Computed values

Calculations on carbon substituting for oxygen in Na₃SbO₃ (I4̄3m) with HSE06 yield a (0/-1) thermodynamic transition level above the valence band edge of 3.53 eV, a (0/-1) thermodynamic transition level below the conduction band edge of 0.56 eV, a (-1/-2) thermodynamic transition level above the valence band edge of 3.80 eV and a (-1/-2) thermodynamic transition level below the conduction band edge of 0.28 eV. With r²SCAN+rVV10 with HSE06 band edges, we obtain for C₁₃H₈AgF₃N₂O₃S₂ (P1̄) (remark: only lower bounds) an n-type pinning energy below the conduction band minimum of 1.39 eV. With HSE06, we obtain for a (011̄2) slab of rhombohedral NaN₃ (terminated by N over NaN, from the bulk band edges) an IP of 6.00 eV. Calculations on a (010) slab of HfZrAs₂Te₂ (Imm2) (terminated by As over HfZrTe₂) with r²SCAN yield an isotropic part of the surface stress tensor (positive for tension) of 0.9 N/m. With r²SCAN+rVV10 with HSE06 band edges, we obtain for CuP2Se (Pbca) a p-type limit of E_F − E_V of -0.26 eV and an n-type pinning energy below the conduction band minimum of 0.25 eV. With r²SCAN with HSE06 band edges, we obtain for a vacant strontium site in tetragonal Sr₂MgMoO₆ a (+2/+1) thermodynamic transition level above the valence band edge of 0.86 eV, a (+2/+1) thermodynamic transition level below the conduction band edge of 2.68 eV, a (-1/-2) thermodynamic transition level above the valence band edge of 1.06 eV and a (-1/-2) thermodynamic transition level below the conduction band edge of 2.48 eV. Calculations on Ni on Ga's site in BaGa4O7 (Pmn21) (site 4b at 0.25 0.19 0.48) with r²SCAN with HSE06 band edges yield an unpaired-electron count n_unp at a net charge of +3 of 0.00, an unpaired-electron count n_unp at a net charge of 0 of 3 and an unpaired-electron count n_unp at a net charge of -1 of 2. Calculations on lithium substituting for calcium in C₁₂H₁₆CaK₂N₁₂O₁₆ (C2/m) (Δμ from equilibrium with the host's decomposition products) with r²SCAN+rVV10 with HSE06 band edges (remark: further charges may be stable) yield a defect formation energy at the valence band maximum (q = 0) of 1.62 eV and a defect formation energy at the valence band maximum (q = -1) of 3.87 eV. Calculations on the (021) surface of Sr4Fe4O11 (Cmmm) (ending in Sr4O4 over O, from the bulk band edges) with HSE06 yield a conduction band minimum below the vacuum level of 2.26 eV. Calculations on a (100) slab of Ni₃Te₂Se₄ (C2/m) (terminated by Te over Ni) with r²SCAN yield a vertical relaxation of surface tellurium (negative towards the centre of the slab) of -0.07 angstrom. With HSE06, we obtain for Ga on Si's site next to Hf on Si's site in α-quartz SiO2 (P3221) (remark: Ga_Si–Hf_Si(0) has rearranged away from the named sites; Ga_Si–Hf_Si(-1) is lower with its parts further apart) a (0/-1) thermodynamic transition level above the valence band edge of 1.89 eV and a (0/-1) thermodynamic transition level below the conduction band edge of 5.89 eV. Calculations on As on S's site in AgScP2S6 (P-31c) with r²SCAN+rVV10 with HSE06 band edges yield a zero-phonon line for electron capture in charge state 0 of 1.56 eV, a relaxation energy for electron capture in charge state 0 of 0.36 eV, an avg. phonon energy (e⁻ capture at q = 0) of 34 meV, a lower bound on the Huang–Rhys factor S for electron capture in charge state 0 of 10.6, a classical NMP barrier (e⁻ capture, initial charge state 0) of 1.02 eV and a PL band maximum ħω_max for radiative capture of a CBM electron in charge state 0 of 1.21 eV. Calculations on the (10-10) surface of BaCu2GeS4 (P3121) (ending in half a plane of S over S and Cu, from the bulk band edges) with r²SCAN yield an IP of 4.85 eV. Calculations on chlorine substituting for oxygen in Bi₂(SeO₃)₂(SeO₄) (C2/c) (Wyckoff position 8f (0.21, 0.4, 0.02)) with HSE06 yield a (+1/0) thermodynamic transition level above the valence band edge of 2.48 eV, a (+1/0) thermodynamic transition level below the conduction band edge of 2.51 eV, a (0/-1) thermodynamic transition level above the valence band edge of 3.25 eV and a (0/-1) thermodynamic transition level below the conduction band edge of 1.74 eV. Calculations on tellurium substituting for iodine in SiS2-type BeI₂ with r²SCAN+rVV10 with HSE06 band edges yield an unpaired-electron count n_unp at a net charge of +1 of 0.00, an unpaired-electron count n_unp at a net charge of 0 of 1 and an unpaired-electron count n_unp at a net charge of -1 of 0.00. With r²SCAN, we obtain for a (111) slab of chromium boride (Cr₂B) (Fddd) (terminated by Cr over 2 Cr) an isotropic part of the surface stress tensor (positive for tension) of -1.2 N/m. With HSE06, we obtain for magnesium substituting for gallium paired with arsenic substituting for nitrogen in hexagonal GaN (remark: As_N–Mg_Ga(+3) has rearranged away from the named sites; As_N–Mg_Ga can rearrange into a lower defect) a metastable (+3/+2) thermodynamic transition level above the valence band edge of 0.58 eV and a metastable (+3/+2) thermodynamic transition level below the conduction band edge of 2.62 eV. With r²SCAN, we obtain for the random-alloy phase of W₁.₅Ta₀.₅B (I4/mcm) (remark: The cell didn't keep the structure that is given, since the atoms of one kind of site moved 0.16 Å together, so its values are those of a distorted form) a mixing energy of -23.0 meV/atom, a ΔH_mix/[x(1 − x)] of -0.184 eV per shared site, a density ρ of 16.6 g/cm³ and a volume expansion relative to Vegard's rule of -0.1 %. Calculations on substitutional tin paired with substitutional gold in c-Si with HSE06 yield a (+1/0) thermodynamic transition level above the valence band edge of 0.35 eV, a (+1/0) thermodynamic transition level below the conduction band edge of 0.79 eV, a (0/-1) thermodynamic transition level above the valence band edge of 0.74 eV and a (0/-1) thermodynamic transition level below the conduction band edge of 0.41 eV. Calculations on a (101) slab of zinc vanadium oxide (ZnVO₃) (Cmcm) (terminated by ZnVO₃ over ZnVO₃, from the bulk band edges) with r²SCAN+U yield an IP of 5.45 eV. Calculations on a (001) slab of ordered Hf₀.₈₇₅Ti₀.₁₂₅O₂ (P1̄) (terminated by 2 O over HfTi, from the bulk band edges) with HSE06 yield an IP of 7.68 eV. With r²SCAN, we obtain for the (001) surface of Ag3SeF8 (C222) (ending in half a plane of Ag over 2 F) a workfunction of 6.88 eV. Calculations on a (001) slab of intermetallic Ba₂MgIn₇ (P4̄m2) (terminated by half a plane of Ba over In) with r²SCAN yield a surface energy averaged over both terminations of 0.74 J/m^2 and an average isotropic surface stress (positive = tensile) of 0.8 N/m. With HSE06, we obtain for a vacant calcium site paired with oxygen substituting for fluorine in fluorite CaF₂ (remark: the host may rearrange around O_F–v_Ca(-1); O_F–v_Ca can rearrange into a lower defect) a (-1/-2) thermodynamic transition level above the valence band edge of 3.73 eV and a (-1/-2) thermodynamic transition level below the conduction band edge of 5.72 eV. With r²SCAN+rVV10, we obtain for a (001) slab of yttrium iridium iodide (Y₆IrI₁₀) (P1̄) (terminated by I over I and I) a surface energy γ of 0.19 J/m^2. Calculations on a (201̄) slab of Bi₂O₂(SO₄) (C2/c) (terminated by O over 2 O) with r²SCAN yield a surface energy γ of 0.51 J/m^2. Calculations on copper dissolved at low concentration in hR3-CaSi₂ with r²SCAN (remark: it replaces Si; with a chemical potential of -0.07 eV for the replaced atom) yield a heat of solution ΔH_sol from the pure element of 1.10 eV. With r²SCAN with HSE06 band edges, we obtain for substitutional copper in diamond-cubic Ge (Fd3̄m) (under the most favorable growth conditions for the defect) (remark: further charges may be stable) a defect formation energy at mid-gap of 1.40 eV. Calculations on the (100) surface of BiCuMgS3 (P21/m) (ending in S over Mg) with r²SCAN yield a surface energy γ of 0.34 J/m^2. Calculations on hydrogen in an interstitial position paired with zirconium substituting for aluminum in wurtzite AlN with HSE06 yield a metastable (+2/+1) thermodynamic transition level above the valence band edge of 3.48 eV, a metastable (+2/+1) thermodynamic transition level below the conduction band edge of 2.12 eV, a metastable (+1/0) thermodynamic transition level above the valence band edge of 1.34 eV and a metastable (+1/0) thermodynamic transition level below the conduction band edge of 4.26 eV. Calculations on K2NiF4-type Sr₂FeO₄ with r²SCAN+U yield a net magnetic moment μ of 0.57 μB per atom. Calculations on a (010) slab of iridium fluoride (IrF₄) (Fdd2) (terminated by half a plane of F over half a plane of F and Ir) with r²SCAN yield a vertical relaxation of surface fluorine (negative towards the centre of the slab) of -0.75 angstrom.